Simulation summary

When tetragonal ordered Hf1.5Zr0.5Zn [No. 123] is calculated with r2SCAN, the states at the Fermi level per eV per atom of its element (Hf 5d) is 0.81, the states at the Fermi level per eV per atom of its element (Zr 4d) is 0.65 and the states at the Fermi level per eV per atom of its element (Zn 3d) is 0.011.

When rhombohedral erbium iron carbide (Er2Fe17C3) [No. 166] is calculated with r2SCAN, the resistivity times mean free path along worst axis is 25.5 ×10⁻¹⁶ Ω m² and the spin polarisation of current is 53 %.